Crystal	Space group	Theory	Remark	Result
Fe-Mo-Al compound FeMo3Al2	P3m1, no. 156	LAK	not the ground state; doubtful: it includes the strain energy of another functional's geometry	formation energy from the elements -0.1 eV atom⁻¹
Pd-Cu-In compound Pd4CuIn	P3m1, no. 156	GGA-PBEsol	doubtful	largest on-site spin moment 0.140 μB